Computed values

crystal & system & functional & remark & reaction energy per added molecule (on going from 3.63 to 4.15 per nm², negative if favourable) [eV] & reaction energy per added molecule (on going from 4.15 to 4.84 per nm², negative if favourable) [eV] \\
\hline
pristine Al(111) & ordered monolayer of the sulfonic acid C6H6O3S (R-SO3H → RSO3* + ½ H2, R = phenyl) & BEEF-vdW on rev-vdW-DF2 geometries & not checked against measurements; a thicker slab binds a little more weakly; a small difference, which magnifies errors & -1.5 & -1.1 \\